Ta2ZnC in P63/mmc / DFT-PBEsol / calculated band-gap energy: 0.00 eV